Calculated properties

* regular Si-O bond near the interface of SiO2 on relaxed Si0.25Ge0.75(001), 0.4 Å into the Si0.25Ge0.75 from interface 1, total charge 0, reaction: Si-O + H2 → Si-H + H-O: r²SCAN (remark: one path at one site in one model; the products have a lower arrangement; not checked against measurements) final-state energy, EFS, with the bare neutral site and H₂ in the gas phase as the energy zero 1.47 eV
* O vacancy in the vicinity of the a-Al₂O₃/a-ZrO₂ interface, 5.4 Å into the amorphous ZrO2 from interface 1, total charge 0, reaction: the O vacancy + H2 → 2 H on its cations: HSE (remark: one path at one site in one model; the H2 is bound to the site; not checked against measurements) final-state energy, EFS, with the bare neutral site and H₂ in the gas phase as the energy zero -1.50 eV
* intact Al–O bond near the interface of amorphous Al₂O₃ on a SnO(001) substrate, 0.4 Å into the amorphous Al2O3 from interface 1, total charge 0, reaction: Al-O + H2 → Al-H + H-O: HISS (remark: one path at one site in one model; an end point may not be fully relaxed; may include a change elsewhere in the stack; the products have a lower arrangement; not checked against measurements) final-state energy, EFS, with the bare neutral site and H₂ in the gas phase as the energy zero 1.02 eV